PBEsol predicts that NaTa3O8 (Pmmn) (+2.4% [010] uniaxial strain, lateral dimensions fixed) has a strain energy of 2.969 meV atom⁻¹ and an axial stress under uniaxial loading (tensile positive) of 3.062 GPa.
PET-OMat-S (machine-learned potential) gives InMnO3 (P6_3/mmc) ((0001) plane strained biaxially by -1.6%) (remark: not the ground state) a strain energy of 5.434 meV atom⁻¹ and an average in-plane stress (tensile positive) of -4.591 GPa.
LAK gives MgO2 (Pa-3) (+1% biaxial strain in the (110) plane) a strain energy of 1.545 meV atom⁻¹ and an average in-plane stress (tensile positive) of 3.036 GPa.
PBE gives gamma-pentaniobium trisilicide ((11-20) plane strained biaxially by -3%) a strain energy of 32.33 meV atom⁻¹ and an average in-plane stress (tensile positive) of -10.62 GPa.
PET-OMat-S (machine-learned potential) gives Cs2RbBiF6 (Fm-3m) ((001) plane strained biaxially by +0.8%) a strain energy of 0.592 meV atom⁻¹ and an average in-plane stress (tensile positive) of 0.469 GPa.
PET-OMat-S (machine-learned potential) predicts that ordered In0.5Al0.5N (P3m1) (uniaxial strain ∥ [1-100]: +0.75%) has a strain energy of 0.495 meV atom⁻¹ and an axial stress under uniaxial loading (tensile positive) of 1.593 GPa.
r2SCAN gives Hf2NbO6 (P-3m1) (+3% biaxial strain in the (0001) plane) (remark: doubtful) a strain energy of 16.52 meV atom⁻¹.
PBEsol predicts that YAlO3 (R-3) (+0.5% biaxial strain in the (0001) plane) has a strain energy of 0.564 meV atom⁻¹ and an average in-plane stress (tensile positive) of 1.881 GPa.
PBEsol predicts that B5P3As2 (R3m) (uniaxial strain ∥ [0001]: -3%) has a strain energy of 13.80 meV atom⁻¹ and an axial stress under uniaxial loading (tensile positive) of -12.00 GPa.
PET-MAD-S 1.6+D3(BJ) (machine-learned potential) predicts that chalcopyrite silver gallium selenide ((001) plane strained biaxially by +3%) has a strain energy of 6.392 meV atom⁻¹ and an average in-plane stress (tensile positive) of 1.384 GPa.
SevenNet-l3i5 (machine-learned potential) gives La3Si2 (P4/mbm) (-1.6% biaxial strain in the (001) plane) a strain energy of 4.208 meV atom⁻¹ and an average in-plane stress (tensile positive) of -1.520 GPa.
PBE predicts that CdSnF6 (R-3) ((0001) plane strained biaxially by +1.5%) has a strain energy of 0.321 meV atom⁻¹ and an average in-plane stress (tensile positive) of 0.203 GPa.